Ti4GaC2S [P-6m2] by rev-vdW-DF2 -> density of states within about 0.4 eV of the Fermi energy 0.355 states/eV per atom
Pt2VMoSe8 [P2, monoclinic], neutral vacant Pt site (Va_{Pt}) (site 1 of 2), calculated in a cell of 24 atoms by rVV10 (remark: doubtful: the average over energy may be far from the value at the Fermi level itself, and can even change the other way) -> density of states within about 0.4 eV of the Fermi energy 0.420 states/eV per atom
A15 Mo3Sn [Pm-3n], Ta substituting for Sn, 1 in 8 by HSE06 hybrid DFT -> density of states within about 0.4 eV of the Fermi energy 0.473 states/eV per atom
TiAu2 [I4/mmm], Pb substituting for Ti, 1 in 9 by r2SCAN meta-GGA -> density of states within about 0.4 eV of the Fermi energy 0.520 states/eV per atom, spin polarization P close to the Fermi level 36.08 %, total magnetization of the cell 4.379 μ_B, largest atomic spin magnetic moment 0.590 μ_B
GeSi4C4Sn [Cm], Ga substituting for Ge, 1 in 5 by DFT (PBEsol) -> density of states within about 0.4 eV of the Fermi energy 0.095 states/eV per atom
AlPd2Nb [P4/mmm, tetragonal], Ge incorporated on the Al sublattice (Ge_{Al}), 1 of 8 replaced by MS-B86bl (remark: doubtful: the average over energy may be far from the value at the Fermi level itself, and can even change the other way) -> density of states within about 0.4 eV of the Fermi energy 0.613 states/eV per atom
InRh8Ca3 [Cm, monoclinic] by rev-vdW-DF2 -> density of states within about 0.4 eV of the Fermi energy 1.095 states/eV per atom
Co8FeHf3 [R3m, rhombohedral] by r2SCAN meta-GGA -> density of states within about 0.4 eV of the Fermi energy 0.845 states/eV per atom, spin polarization P close to the Fermi level -47.04 %, largest atomic spin magnetic moment 3.120 μ_B
WNb4HfC4 [P-1, triclinic], neutral vacant C site (Va_{C}) (next to 2 Hf, 3 Nb and 1 W), calculated in a cell of 30 atoms by r2SCAN meta-GGA -> density of states within about 0.4 eV of the Fermi energy 0.403 states/eV per atom
Sn2S3Te [P1, triclinic], neutral vacant S site (Va_{S}) (site 2 of 6), calculated in a cell of 24 atoms by HSEsol -> density of states within about 0.4 eV of the Fermi energy 0.100 states/eV per atom
La4B2N5 [C2/m, monoclinic], neutral vacant B site (Va_{B}), calculated in a cell of 33 atoms by rSCAN -> density of states within about 0.4 eV of the Fermi energy 0.098 states/eV per atom
MnFe2PtNi12 [I4/mmm] by r2SCAN meta-GGA -> density of states within about 0.4 eV of the Fermi energy 0.722 states/eV per atom, spin polarization P close to the Fermi level -57.91 %, largest atomic spin magnetic moment 3.782 μ_B
Pt3Nb2S8Se2 [P-3m1, trigonal], neutral vacant Se site (Va_{Se}), calculated in a cell of 45 atoms by HSE06+D3(BJ) (remark: doubtful: the cells may differ in a second way, such as a distortion that only some of them made, so their differences needn't come from the stated change) -> density of states within about 0.4 eV of the Fermi energy 0.232 states/eV per atom
SrMgPd5P2 [P4/mmm], Se substituting for P, 1 in 8 by DFT (PBEsol) -> density of states within about 0.4 eV of the Fermi energy 0.350 states/eV per atom
GaFe7N2 [Fm-3m, cubic], neutral vacant Fe site (Va_{Fe}) (12-fold site), calculated in a cell of 40 atoms by r2SCAN meta-GGA -> density of states within about 0.4 eV of the Fermi energy 0.671 states/eV per atom, spin polarization P close to the Fermi level -66.06 %, largest atomic spin magnetic moment 3.131 μ_B
Zr2RuPd [P4/mmm] by r2SCAN meta-GGA -> density of states within about 0.4 eV of the Fermi energy 0.803 states/eV per atom
VWMoRu [F-43m], neutral Mo vacancy, 32-atom cell by DFT (PBEsol) -> density of states within about 0.4 eV of the Fermi energy 1.019 states/eV per atom
Pt9Sn2Bi [P4/mmm], neutral Bi-on-Pt antisite (site 4 of 4), 24-atom cell by r2SCAN meta-GGA -> density of states within about 0.4 eV of the Fermi energy 0.510 states/eV per atom
Al12Ga3Zn [P4/mmm, tetragonal], neutral vacant Al site (Va_{Al}) (site 2 of 5), calculated in a cell of 32 atoms by r2SCAN meta-GGA -> density of states within about 0.4 eV of the Fermi energy 0.379 states/eV per atom
L12 Ni3Fe [Pm-3m], In substituting for Ni, 8.33% In by DFT (PBEsol) -> density of states within about 0.4 eV of the Fermi energy 0.973 states/eV per atom, spin polarization P close to the Fermi level -61.83 %, total magnetization of the cell 17.93 μ_B, largest atomic spin magnetic moment 2.853 μ_B
Pd7Pt2 [P-62m, hexagonal], neutral Pd-on-Pt antisite defect (Pd_{Pt}), calculated in a cell of 27 atoms by HSE06 hybrid DFT -> density of states within about 0.4 eV of the Fermi energy 1.252 states/eV per atom
ZnFe4W [F-43m, cubic], neutral vacant Zn site (Va_{Zn}), calculated in a cell of 24 atoms by OFR2 -> density of states within about 0.4 eV of the Fermi energy 0.745 states/eV per atom, spin polarization P close to the Fermi level 6.31 %, total magnetization of the cell 25.4 μ_B, largest atomic spin magnetic moment 1.908 μ_B
ZnFe4Ta [F-43m, cubic], Sc incorporated on the Ta sublattice (Sc_{Ta}), 1 of 4 replaced by r2SCAN meta-GGA -> density of states within about 0.4 eV of the Fermi energy 0.724 states/eV per atom, spin polarization P close to the Fermi level -25.48 %, total magnetization of the cell 30.16 μ_B, largest atomic spin magnetic moment 2.307 μ_B
Ti5Se4 [I4/m, tetragonal], Nb incorporated on the Ti sublattice (Nb_{Ti}) (7-fold site), 1 of 15 replaced by r²SCAN+SOC -> density of states within about 0.4 eV of the Fermi energy 0.689 states/eV per atom